rev-vdW-DF2 gives an ordered monolayer of the alkyne C12H5F17 (R-C≡CH → RCC* + ½ H2, R = 1H,1H,2H,2H-perfluorodecyl) on pristine Cu(111) (3.64 molecules per nm², 2 per cell) (remark: not checked against measurements) an average reaction energy per adsorbate (uncoated surface and gas as reference, negative = favourable) of -1.30 eV, a SAM formation energy per area vs the unfunctionalized surface and gas-phase precursor (favorable when negative) of -4.7 eV/nm² and a work function Φ of the uncoated substrate of 5.05 eV.
LC-ωPBE-D3(BJ)/SMD//B3LYP-D4 with no outer waters gives the reaction [Ni(HO₂)(H₂O)₅]⁺ + HO₂⁻ ⇌ [Ni(HO₂)₂(H₂O)₄] + H₂O in water (ligand, in any protonation state: peroxide) (remark: the same calculation in ωB97M-V/SMD missed its lab check; the method's mean absolute error on like measurements is 8.8 log units) a base-10 logarithm of the binding constant K at 25 °C of 7.3.
r2SCAN+rVV10 gives SF₄ on an a-SiO₂ surface with an OH density of 4.1 nm⁻² (coverage 0.69 per nm², intact) (remark: one small patch, and a learned potential made the glass; the surface is metastable, as it has a lower form) a total Bader charge summed over the adsorbate atoms, net of nuclear charge of -0.02 e and an adsorption-induced vacuum level shift of 0.07 eV.
DFT-r2SCAN predicts that a Ga atom (neighbours O at 1.80, 1.91, 2.02, 2.03 and 2.04 Å; nearest metal Ga at 2.82 Å; 3.0 Å from the defect) at interstitial H (charge 0; as H on metal; nearest metals Zn at 2.0 Å, Zn at 2.1 Å, Ga at 2.8 Å, Zn at 2.9 Å and Ga at 3.0 Å) in amorphous In-Ga-Zn oxide (In:Ga:Zn = 2:2:1) (remark: a learned potential made the glass; this form is never the stable one in HSE06) has a s-orbital spin population in the atom's PAW sphere of -0.001 electrons, an atomic p spin population (PAW sphere) of -0.001 electrons and a d-orbital spin population in the atom's PAW sphere of 0.001 electrons.
rev-vdW-DF2 gives C₂H₅(ads) on Pt(111) (1.29 nm² cell) a mean reaction energy per adsorbate for forming the adlayer from CH₄(g) and H₂(g), at 7.0 nm⁻² of 1.13 eV, a mean reaction energy per adsorbate for forming the adlayer from CH₄(g) and H₂(g), at 7.8 nm⁻² of 1.36 eV and a mean reaction energy per adsorbate for forming the adlayer from CH₄(g) and H₂(g), at 9.3 nm⁻² of 1.78 eV.
r2SCAN + T-matrix and Boltzmann transport gives scandium at the aluminum position (ScAl) in alpha-Al₂O₃ in R3̄c (neutral, averaged over directions) (remark: this method missed its lab check) a κ_L at 300 K with 1 × 10¹⁷ defects/cm³ of 39.5 W/m-K, a lattice component of the thermal conductivity at 300 K with 1 × 10¹⁸ defects per cm³ of 39.4 W/m-K, a lattice heat conductivity for 1 × 10¹⁹ defects per cubic centimeter at 300 K of 38.8 W/m-K, a κ_L at 300 K with 1 × 10²⁰ defects/cm³ of 34.6 W/m-K and a κ_L at 300 K with 1 × 10²¹ defects/cm³ of 22.7 W/m-K.
DFT-r2SCAN predicts that HfNi₄P₂ in P4₂/mnm (r2SCAN structure) has a product of bulk resistivity and electron mean free path for current along a, with constant mean free path of 12.4 ×10⁻¹⁶ Ω m², a product of bulk resistivity and electron mean free path for current along c, with constant mean free path of 11.0 ×10⁻¹⁶ Ω m² and a constant-mean-free-path ρλ (harmonic mean over the three principal axes) of 11.9 ×10⁻¹⁶ Ω m².
r2SCAN+rVV10 predicts that the reaction MoOCl4 → MoOCl3* + Cl* (dissociative adsorption) on Ru(0001) clean surface (1.01 nm² cell) (remark: this method missed its lab check on barriers; a lower path may exist; no saddle was found) has an activation barrier from the start of the path of 0.00 eV.